First-principles data

Calculations on the In(Ta) defect in trigonal TaSnSe4 (space group No. 164) (1 in 4) with r2SCAN+rVV10 yield an electronic DOS in a window of about ±0.4 eV centered on the Fermi energy of 0.224 states/eV per atom.
Calculations on trigonal Co3Al2Fe (space group No. 164) with PBE yield an electronic DOS in a window of about ±0.4 eV centered on the Fermi energy of 0.435 states/eV per atom, a spin polarization near E_F of 17.99 %, a largest atomic spin magnetic moment of 2.699 μ_B, a Drude plasma energy ħω_p averaged over directions of 3.792 eV, a ħω_p,ab of 4.074 eV and an unscreened plasma frequency along c of 3.153 eV.
Calculations on the As(S) defect (next to 3 Nb) in trigonal ordered Ta0.5Nb0.5SSe (space group No. 156) (25% As) with PBE+D3(BJ) yield an electronic DOS in a window of about ±0.4 eV centered on the Fermi energy of 0.748 states/eV per atom.
With PBE, we obtain for the Fe(Pd) defect in tetragonal PdNiGe (space group No. 129) (25% Fe) an electronic DOS in a window of about ±0.4 eV centered on the Fermi energy of 0.459 states/eV per atom, a spin polarization near E_F of -49.89 %, a total magnetic moment per cell of 1.698 μ_B and a largest atomic spin magnetic moment of 2.143 μ_B.
With PBEsol, we obtain for Hf2TaC3 (space group I4/mmm) an electronic DOS in a window of about ±0.4 eV centered on the Fermi energy of 0.212 states/eV per atom.
With TPSS, we obtain for the neutral V(Pt) defect in tetragonal Fe2PtPd (space group No. 139) (32-atom cell) an electronic DOS in a window of about ±0.4 eV centered on the Fermi energy of 0.739 states/eV per atom, a spin polarization near E_F of -53.40 %, a total magnetic moment per cell of 52.49 μ_B and a largest atomic spin magnetic moment of 2.955 μ_B.
Calculations on Hf substituting for Zr (site 3 of 3) in Zr5CN4 (space group R-3m) (20% Hf) with LAK yield an electronic DOS in a window of about ±0.4 eV centered on the Fermi energy of 0.280 states/eV per atom.
Calculations on CoAl7 (space group P-6m2) with PBEsol yield an electronic DOS in a window of about ±0.4 eV centered on the Fermi energy of 0.486 states/eV per atom, a spin polarization near E_F of -7.64 % and a largest atomic spin magnetic moment of 0.480 μ_B.
Calculations on tetragonal MnCoPt3Ni3 (space group No. 99) with PBE yield an electronic DOS in a window of about ±0.4 eV centered on the Fermi energy of 1.153 states/eV per atom, a spin polarization near E_F of -39.60 % and a largest atomic spin magnetic moment of 3.526 μ_B.
With PBE, we obtain for a neutral P-on-Nb antisite in TaNb2P3 (space group P-6m2) (24-atom cell) an electronic DOS in a window of about ±0.4 eV centered on the Fermi energy of 0.375 states/eV per atom.
Calculations on Ta2Nb3N5 (space group Amm2) with PBE yield an electronic DOS in a window of about ±0.4 eV centered on the Fermi energy of 0.098 states/eV per atom.
With LDA, we obtain for the Cl(C) defect in B1 NbC (25% Cl) an electronic DOS in a window of about ±0.4 eV centered on the Fermi energy of 0.387 states/eV per atom.
With PBE, we obtain for S substituting for N (site 2 of 4) in Nb4WCN4 (space group P3m1) (1 in 16) an electronic DOS in a window of about ±0.4 eV centered on the Fermi energy of 0.255 states/eV per atom.
With r2SCAN, we obtain for monoclinic AgAu4In5 (space group No. 6) an electronic DOS in a window of about ±0.4 eV centered on the Fermi energy of 0.315 states/eV per atom.
Calculations on the neutral V(Si) defect in FeB-type TiSi (32-atom cell) with PBE yield an electronic DOS in a window of about ±0.4 eV centered on the Fermi energy of 0.577 states/eV per atom.
Calculations on the Bi(Te) defect in trigonal HfTe2 (space group No. 164) (under -2% of biaxial strain in the (0001) plane, 1 in 18) with optB88-vdW yield an electronic DOS in a window of about ±0.4 eV centered on the Fermi energy of 0.337 states/eV per atom.
With LDA, we obtain for the Hf(Ti) defect (12-fold site) in orthorhombic Ti3Rh5 (space group No. 55) (8.33% Hf) an electronic DOS in a window of about ±0.4 eV centered on the Fermi energy of 0.533 states/eV per atom.
With r2SCAN, we obtain for Cl substituting for C in hexagonal WC (space group P-6m2) (1 in 18) an electronic DOS in a window of about ±0.4 eV centered on the Fermi energy of 0.129 states/eV per atom.
Calculations on the Mg(Ca) defect in cubic Ca3NbO4 (space group No. 221) (1 in 12) with PBEsol yield an electronic DOS in a window of about ±0.4 eV centered on the Fermi energy of 0.385 states/eV per atom.
Calculations on the In(Sn) defect in Ti2CSn MAX phase (space group No. 194) (under +1.6% of biaxial strain in the (0001) plane (on the ordered crystal's own axes), 1 in 8) with r2SCAN+D3(BJ)+SOC yield an electronic DOS in a window of about ±0.4 eV centered on the Fermi energy of 0.446 states/eV per atom.
Calculations on ZrTiN (space group Cmmm) with r2SCAN yield an electronic DOS in a window of about ±0.4 eV centered on the Fermi energy of 0.494 states/eV per atom.
With PBEsol, we obtain for the Ga(Au) defect (site 1 of 3) in monoclinic Au3CuSn4 (space group No. 10) (16.7% Ga) (remark: doubtful: the k-mesh, or the interpolation on it, may be too coarse) an electronic DOS in a window of about ±0.4 eV centered on the Fermi energy of 0.379 states/eV per atom.
Calculations on orthorhombic ordered AuBr0.5I0.5 (space group No. 38) with r2SCAN yield an electronic DOS in a window of about ±0.4 eV centered on the Fermi energy of 0.135 states/eV per atom.
With r2SCAN, we obtain for PbAlGeH (space group P3m1) an electronic DOS in a window of about ±0.4 eV centered on the Fermi energy of 0.128 states/eV per atom and a highest Gamma-point phonon wavenumber of the calculated cell of 1418 cm⁻¹.
With r2SCAN, we obtain for the Pd(Rh) defect in tetragonal RhCoAl2 (space group No. 123) (25% Pd) an electronic DOS in a window of about ±0.4 eV centered on the Fermi energy of 0.279 states/eV per atom, a spin polarization near E_F of 41.18 %, a total magnetic moment per cell of 2.243 μ_B and a largest atomic spin magnetic moment of 0.783 μ_B.
With TPSS, we obtain for a neutral Li interstitial in LiRh (space group P-6m2) (36-atom cell) an electronic DOS in a window of about ±0.4 eV centered on the Fermi energy of 0.617 states/eV per atom.
Calculations on the neutral V(C) defect in rock-salt TaC (space group No. 225) (32-atom cell) with PBEsol yield an electronic DOS in a window of about ±0.4 eV centered on the Fermi energy of 0.323 states/eV per atom.
With PBEsol, we obtain for As substituting for Ge in GeSi7 (space group R3) (1 in 4) an electronic DOS in a window of about ±0.4 eV centered on the Fermi energy of 0.193 states/eV per atom.
Calculations on trigonal Sc9B3InSn2 (space group No. 164) with PW91 yield an electronic DOS in a window of about ±0.4 eV centered on the Fermi energy of 0.467 states/eV per atom and a mixing energy relative to Sc3BIn and Sc3BSn in the Pm-3m structure of -5.560 meV/atom.
With PBEsol, we obtain for the Y(Zr) defect in D023 ZrAl3 (space group No. 139) (25% Y) an electronic DOS in a window of about ±0.4 eV centered on the Fermi energy of 0.289 states/eV per atom.
With PBE+D3(BJ), we obtain for monoclinic ordered SnTeS0.5Se0.5 (space group No. 8) an electronic DOS in a window of about ±0.4 eV centered on the Fermi energy of 0.382 states/eV per atom and a mixing energy relative to Sn2S3Se and Sn2Te3Se in the Cm structure of 40.95 meV/atom.
With PBEsol, we obtain for SrGaAl2As (space group P3m1) an electronic DOS in a window of about ±0.4 eV centered on the Fermi energy of 0.264 states/eV per atom.